Computed values

formula  system  theory  remark  C_Q(¹⁷O) [MHz]
InGaZnO₄ in a low-density amorphous state at 5.24 g/cm³  O atom (bonded to 1 In and 2 Zn; 3.30 Å from the defect) at interstitial H (charge +1; as a hydroxyl; nearest metals Zn at 2.4 Å, In at 2.5 Å, In at 2.7 Å, In at 2.7 Å and Zn at 3.6 Å)  HSE06 on r2SCAN geometries  such values missed their lab check; a learned potential made the glass  5.37